formula & system & theory & N-Ge bond distance at the defect site [Å] \\
\hline
β-Ga$_{2}$O$_{3}$ & Ge$_\text{Ga}$–N$_\text{O}$ center, q = 0, Ga (4-fold) and O (4-fold) sites, Cs symmetry & RPBE at r2SCAN's lattice & 1.789 \\